Computed values

With BLYP, we obtain for Ti4Hf4CN7 (#38) a calculated band gap of 0.00 eV.
With DFT (PBEsol), we obtain for Sc4Se3Te3 (#5) a calculated band gap of 0.64 eV.